DFT results

An O atom (bonded to 1 In and 2 Zn; 1.49 Å from the defect) at an O vacancy holding two H (charge +2; as one H on metal and a hydroxyl; the missing O was bonded to 2 In and 2 Zn; nearest metals Zn at 1.9 Å, Zn at 1.9 Å, In at 2.6 Å, In at 2.9 Å and Zn at 3.3 Å) in indium zinc oxide (amorphous, 1 In per 5 Zn) was studied in LAK on r²SCAN geometries (remark: such values missed their lab check; a learned potential made the glass), where its ¹⁷O C_Q equals 1.70 MHz.
An O atom (bonded to 1 Ga and 3 Zn; 2.49 Å from the defect) at interstitial H (charge -1; as H on metal; nearest metals In at 1.8 Å, In at 2.2 Å, Ga at 2.7 Å, Zn at 2.8 Å and Ga at 2.9 Å) in amorphous In-Ga-Zn oxide (In:Ga:Zn = 2:1:2) was studied in HSE06 on r²SCAN geometries (remark: such values missed their lab check; a learned potential made the glass; usually not the lowest form at this charge; the sign means little, as η is near 1), where its ¹⁷O C_Q equals 3.44 MHz.
An O atom (bonded to 1 In and 2 Ga; 3.23 Å from the defect) at interstitial H (charge -1; as H on metal; nearest metals Ga at 1.7 Å, In at 1.9 Å, In at 2.4 Å, Ga at 2.9 Å and Ga at 3.4 Å) in indium gallium oxide (amorphous, 1 In per 2 Ga) was studied in DFT (r2SCAN) (remark: such values missed their lab check; a learned potential made the glass; usually not the lowest form at this charge), where its ¹⁷O C_Q equals 5.33 MHz and its η (EFG) equals 0.24.
Within HSE06 on r²SCAN geometries, an O atom (bonded to 2 In and 1 Ga; 3.73 Å from the defect) at interstitial H (charge -1; as a hydroxyl; nearest metals Ga at 2.2 Å, Zn at 2.3 Å, In at 2.4 Å, In at 3.0 Å and In at 3.0 Å) in amorphous InGaZnO_x (In/Ga/Zn molar ratio 2/1/1) (remark: such values missed their lab check; a learned potential made the glass; it may ionize in a larger cell; metals trap two of the electrons, and in HSE06 such forms are almost never as stable as charge +1) is found to have a ¹⁷O C_Q of 3.96 MHz.
An O atom (bonded to 4 Ga; 2.66 Å from the defect) at interstitial H (charge -1; as H on metal; nearest metals Ga at 1.7 Å, Ga at 1.9 Å, Ga at 2.7 Å, Ga at 3.3 Å and Ga at 3.4 Å) in gallium zinc oxide (amorphous, 5 Ga per 1 Zn) was studied in LAK on r²SCAN geometries (remark: such values missed their lab check; a learned potential made the glass; usually not the lowest form at this charge), where its ¹⁷O C_Q equals -2.65 MHz.
Within LAK on r²SCAN geometries, an O atom (bonded to 1 In and 3 Zn; 3.94 Å from the defect) at an O vacancy holding two H (charge +2; as one H on metal and a hydroxyl; the missing O was bonded to 4 In; nearest metals In at 2.1 Å, In at 2.3 Å, In at 2.3 Å, In at 2.6 Å and Ga at 3.5 Å) in amorphous InGaZnO_x (In/Ga/Zn molar ratio 3/1/2) (remark: such values missed their lab check; a learned potential made the glass) is found to have a ¹⁷O C_Q of 0.97 MHz.
An O atom (bonded to 2 Ga and 1 Zn; 3.41 Å from the defect) at an O vacancy (charge +2; the missing O was bonded to 1 In, 1 Ga and 2 Zn; nearest metals Ga at 2.3 Å, Zn at 2.3 Å, Zn at 2.5 Å, In at 2.6 Å and Zn at 3.1 Å) in amorphous InGaZnO_x (In/Ga/Zn molar ratio 3/2/1) was studied in DFT (r2SCAN) (remark: such values missed their lab check; a learned potential made the glass), where its ¹⁷O C_Q equals 5.40 MHz and its η (EFG) equals 0.41.
Within HSE06 on r²SCAN geometries, an O atom (bonded to 3 In and 1 Zn; 2.59 Å from the defect) at interstitial H (charge +1; as a hydroxyl; nearest metals Zn at 2.4 Å, In at 2.8 Å, In at 2.8 Å, In at 2.9 Å and In at 3.2 Å) in indium zinc oxide (amorphous, 2 In per 1 Zn) (remark: such values missed their lab check; a learned potential made the glass) is found to have a ¹⁷O C_Q of 3.85 MHz.
Within DFT (r2SCAN), an O atom (bonded to 2 In and 1 Ga; 3.90 Å from the defect) at interstitial H (charge -1; as a hydroxyl; nearest metals Ga at 2.3 Å, Ga at 2.4 Å, In at 2.8 Å, In at 3.0 Å and In at 3.1 Å) in indium gallium oxide (amorphous, 3 In per 1 Ga) (remark: such values missed their lab check; a learned potential made the glass; it may ionize in a larger cell; metals trap two of the electrons, and in HSE06 such forms are almost never as stable as charge +1) is found to have a ¹⁷O C_Q of 4.05 MHz and a η (EFG) of 0.47.
Within DFT (r2SCAN), an O atom (bonded to 1 Ga and 3 Zn; 2.82 Å from the defect) at an O vacancy (charge 0; the missing O was bonded to 4 Zn; nearest metals Zn at 1.6 Å, Zn at 1.7 Å, Zn at 1.7 Å, Zn at 2.0 Å and Zn at 3.1 Å) in gallium zinc oxide (amorphous, 1 Ga per 5 Zn) (remark: such values missed their lab check; a learned potential made the glass; the sign means little, as η is near 1) is found to have a ¹⁷O C_Q of 4.60 MHz and a η (EFG) of 0.93.
Within DFT (r2SCAN), an O atom (bonded to 4 In; 3.80 Å from the defect) at an O vacancy with one H 4.1 Å away (charge +1; as H on metal; the missing O was bonded to 4 In; the metals nearest to the vacant site are In at 2.2 Å, In at 2.3 Å, In at 2.5 Å, In at 2.7 Å and Zn at 2.9 Å) in indium zinc oxide (amorphous, 5 In per 1 Zn) (remark: such values missed their lab check; a learned potential made the glass) is found to have a ¹⁷O C_Q of -2.35 MHz and a η (EFG) of 0.16.
An O atom (bonded to 3 In and 1 Ga at 1.98 to 2.47 Å) in amorphous InGaZnO_x (In/Ga/Zn molar ratio 2/3/1) (melt-quench model no. 3, without defects) was studied in LAK on r²SCAN geometries (remark: such values missed their lab check; a learned potential made the glass), where its ¹⁷O C_Q equals 2.76 MHz.